DFT results

Pt on Ru's site in amorphous Ru72B28, mean over sites / r2SCAN (remark: not checked against measurements; a learned potential made the glass; some hops differ from the host atom's; sites were chosen for an easy hop of the host's atom) / binding energy to a neighboring Ru vacancy (positive = attractive): 0.34 eV
amorphous Ru72B28 with one Ru atom replaced by Zn, averaged over the different sites / RPBE on r²SCAN geometries (remark: not checked against measurements; a learned potential made the glass; some hops differ from the host atom's; sites were chosen for an easy hop of the host's atom) / binding energy to a neighboring Ru vacancy (positive = attractive): 0.24 eV
amorphous Ru37Ta37N26 with one Ru atom replaced by Na, averaged over the different sites / r2SCAN (remark: not checked against measurements; a learned potential made the glass; only 1 site gave a value; sites were chosen for an easy hop of the host's atom) / binding energy to a neighboring Ru vacancy (positive = attractive): 0.32 eV